Simulation summary

compound	case	method	remark	result
a-SiO₂ with an OH site density of 4.1 sites/nm²	bis(cyclopentadienyl)dimethylhafnium adsorbed on a full inhibitor layer of (dimethylamino)trimethylsilane (bound by SiMe3(NMe2) + H* → SiC3H9* + C2H7N; 2.8 per nm²), supercell area of 1.45 nm²	transition-state theory on HSE06-D3(BJ)//r2SCAN+rVV10	not checked against measurements; one patch of a glass that a learned potential made; the slab has a lower form; with estimated vibrations	log10(k_des/s⁻¹) for molecular desorption at 150 °C 11.4; log10(k_des/s⁻¹) for molecular desorption at 250 °C 12.7
Si(100)-(2×1):H with one H per dimer atom	SiCl4 adsorbed, supercell area of 1.18 nm²	transition-state theory on ωB97M-V//r2SCAN+rVV10	not checked against measurements	log10(k_des/s⁻¹) for molecular desorption at 150 °C 12.1; log10(k_des/s⁻¹) for molecular desorption at 250 °C 12.8
bare TiN(100)	tricarbonyl(trimethylenemethane)ruthenium adsorbed on a full inhibitor layer of 3-hexyne (bound by hexyne → C6H9* + ½ H2; 2.8 per nm²), 1.78 nm² cell	transition-state theory on optB88-vdW//r2SCAN+rVV10	not checked against measurements; its electronic state is in doubt; with estimated vibrations	log10(k_des/s⁻¹) for molecular desorption at 150 °C 11.3; log10(k_des/s⁻¹) for molecular desorption at 250 °C 12.9
a-HfO₂ with an OH site density of 6.7 sites/nm²	tetrakis(tert-butoxo)hafnium adsorbed on a full inhibitor layer of trimethoxy(propyl)silane (bound by Si(nPr)(OMe)3 + H* → SiC5H13O2* + CH4O; 2.5 per nm²), supercell area of 1.19 nm²	transition-state theory on rev-vdW-DF2//r2SCAN+rVV10	not checked against measurements; crowded by its periodic images; one patch of a glass that a learned potential made; with estimated vibrations	log10(k_des/s⁻¹) for molecular desorption at 150 °C 12.5
bare W(110)	tricarbonyl(trimethylenemethane)ruthenium adsorbed on a full inhibitor layer of butanethiol (bound by BuSH → C4H9* + S* + ½ H2; 2.7 per nm²), 1.48 nm² cell	transition-state theory on rev-vdW-DF2//r2SCAN+rVV10	not checked against measurements; with estimated vibrations	log10(k_des/s⁻¹) for molecular desorption at 150 °C 12.8
a-Al₂O₃ with an OH site density of 7.2 sites/nm²	Mo(CO)6 adsorbed on a full inhibitor layer of pivalic acid (bound by tBuCOOH + OH* → C5H9O2* + H2O; 3.6 per nm²), less one molecule per cell,, supercell area of 1.11 nm²	transition-state theory on rev-vdW-DF2//r2SCAN+rVV10	not checked against measurements; one patch of a glass that a learned potential made; the slab has a lower form; with estimated vibrations	log10(k_des/s⁻¹) for molecular desorption at 150 °C 12.5
bare Pt(111)	tricarbonyl(trimethylenemethane)ruthenium adsorbed on a full inhibitor layer of ethanol (bound by EtOH → C2H5O* + ½ H2; 4.2 per nm²), 1.67 nm² cell	transition-state theory on r2SCAN+rVV10	not checked against measurements; the reference layer relaxed to a lower form; with estimated vibrations	log10(k_des/s⁻¹) for molecular desorption at 150 °C 12.7
bare Ru(0001)	full inhibitor layer of C6H6 (bound by C6H6 → C6H6*), 1.57 nm² cell, 2.5 molecules per nm²	transition-state theory on optB88-vdW//r2SCAN+rVV10	r2SCAN+rVV10 missed its lab check on layers' densities and losses	log10(k_des/s⁻¹) for molecular desorption at 150 °C -1.5; log10(k_des/s⁻¹) for molecular desorption at 250 °C 2.0; log10(k_des/s⁻¹) for molecular desorption at 350 °C 4.4; log10(k_des/s⁻¹) for molecular desorption at 450 °C 6.1
a-TiO₂ with an OH site density of 4.1 sites/nm²	tetrakis(dimethylamido)hafnium adsorbed on a full inhibitor layer of (dimethylamino)trimethylsilane (bound by SiMe3(NMe2) + H* → SiC3H9* + C2H7N; 3.4 per nm²), supercell area of 1.46 nm²	transition-state theory on r2SCAN+rVV10	not checked against measurements; one patch of a glass that a learned potential made; with estimated vibrations	log10(k_des/s⁻¹) for molecular desorption at 150 °C 12.8
amorphous Si₃N₄ with surface densities of 4.3 NH₂ and 4.3 NH per nm²	MoO2Cl2 adsorbed on a full inhibitor layer of benzoic acid (bound by PhCOOH + NH2* → C7H5O2* + NH3; 4.3 per nm²), supercell area of 1.16 nm²	transition-state theory on HSE06-D3(BJ)//r2SCAN+rVV10	not checked against measurements; one patch of a glass that a learned potential made; the slab has a lower form; with estimated vibrations	log10(k_des/s⁻¹) for molecular desorption at 250 °C 12.9